Computed values

Compound; Space group; Case; experimental value; Theory; Computed VBM–CBM gap [eV]
Cd2Ba2Se3SO16; P1; -; -; HSE06; 5.16
rock-salt CeN; -; -; band gap 0 eV (a metal, no gap); WC; 0.00
Cs2PtF6; P-3m1; (10-10) surface, 10.7 Å film; -; TASK; 3.43
Cu2YbSi2; -; thin film exposing the (100) face, ~8 Å thick; -; HSE06; 0.00